Calculated properties

Within HSE06 + SOC, holes in LiCaGaN2 (P21/c) is found to have a S (300 K, doping 1e+18 cm⁻³) of 596 μV/K, a S (300 K, doping 1e+19 cm⁻³) of 400 μV/K, a S (300 K, doping 1e+20 cm⁻³) of 218 μV/K and a S (300 K, doping 1e+21 cm⁻³) of 77 μV/K. Free holes in BaAg2TiS4 (I222) was studied in HSE06 + SOC, where its S (300 K, doping 1e+18 cm⁻³) equals 373 μV/K, its S (300 K, doping 1e+19 cm⁻³) equals 185 μV/K and its S (300 K, doping 1e+20 cm⁻³) equals 56 μV/K. Electron transport in HgC12N6H8Br2 (P-1) was studied in HSE06 + SOC, where its S (300 K, doping 1e+18 cm⁻³) equals -648 μV/K, its S (300 K, doping 1e+19 cm⁻³) equals -450 μV/K, its S (300 K, doping 1e+20 cm⁻³) equals -252 μV/K and its S (300 K, doping 1e+21 cm⁻³) equals -66 μV/K. Within r2SCAN + SOC, free holes in SrB2S4 (R-3) is found to have a S (300 K, doping 1e+18 cm⁻³) of 732 μV/K, a S (300 K, doping 1e+19 cm⁻³) of 533 μV/K, a S (300 K, doping 1e+20 cm⁻³) of 336 μV/K and a S (300 K, doping 1e+21 cm⁻³) of 145 μV/K. Free holes in LaAg5F8 (I-4m2) was studied in r2SCAN + SOC (remark: The undoped crystal's own electrons and holes change the coefficient by 10 μV/K or more up to 10¹⁹ per cm³ at 900 K, and the second set's often at heavier doping and lower temperature too. Those values hang on the gap, and on giving electrons and holes the same relaxation time. r2SCAN usually makes a gap too narrow. HSE06 gives these bands a gap of 2.62 eV; The holes are so heavy that they may hop rather than move in bands, which the calculation assumes), where its S (300 K, doping 1e+18 cm⁻³) equals 769 μV/K, its S (300 K, doping 1e+19 cm⁻³) equals 570 μV/K, its S (300 K, doping 1e+20 cm⁻³) equals 372 μV/K and its S (300 K, doping 1e+21 cm⁻³) equals 172 μV/K. Within r2SCAN + SOC, electrons in KVO2(SeO4)·3H2O (P21) is found to have a S (300 K, doping 1e+18 cm⁻³) of -733 μV/K, a S (300 K, doping 1e+19 cm⁻³) of -535 μV/K, a S (300 K, doping 1e+20 cm⁻³) of -338 μV/K and a S (300 K, doping 1e+21 cm⁻³) of -148 μV/K. Free holes in BaVO2(AsO4) (P2_1/c) was studied in r2SCAN + SOC, where its S (300 K, doping 1e+18 cm⁻³) equals 707 μV/K, its S (300 K, doping 1e+19 cm⁻³) equals 509 μV/K, its S (300 K, doping 1e+20 cm⁻³) equals 311 μV/K and its S (300 K, doping 1e+21 cm⁻³) equals 115 μV/K. Within HSE06 + SOC, free holes in Sr2IrTaO6 (C2/m) is found to have a S (300 K, doping 1e+18 cm⁻³) of 728 μV/K, a S (300 K, doping 1e+19 cm⁻³) of 530 μV/K, a S (300 K, doping 1e+20 cm⁻³) of 333 μV/K and a S (300 K, doping 1e+21 cm⁻³) of 151 μV/K. Electron transport in HfTi2O6 (C2/m) was studied in HSE06 + SOC, where its S (300 K, doping 1e+18 cm⁻³) equals -573 μV/K, its S (300 K, doping 1e+19 cm⁻³) equals -377 μV/K, its S (300 K, doping 1e+20 cm⁻³) equals -194 μV/K and its S (300 K, doping 1e+21 cm⁻³) equals -76 μV/K. Within HSE06 + SOC, electrons in YInO3 (Pnma) is found to have a S (300 K, doping 1e+18 cm⁻³) of -368 μV/K, a S (300 K, doping 1e+19 cm⁻³) of -181 μV/K and a S (300 K, doping 1e+20 cm⁻³) of -53 μV/K. Within HSE06, free holes in SmSF (P4/nmm) is found to have a S (300 K, doping 1e+18 cm⁻³) of 572 μV/K, a S (300 K, doping 1e+19 cm⁻³) of 375 μV/K, a S (300 K, doping 1e+20 cm⁻³) of 186 μV/K and a S (300 K, doping 1e+21 cm⁻³) of 39 μV/K. Electron transport in Sr2GaTaO6 (I4/m) was studied in HSE06 + SOC, where its S (300 K, doping 1e+18 cm⁻³) equals -576 μV/K, its S (300 K, doping 1e+19 cm⁻³) equals -380 μV/K, its S (300 K, doping 1e+20 cm⁻³) equals -204 μV/K and its S (300 K, doping 1e+21 cm⁻³) equals -84 μV/K.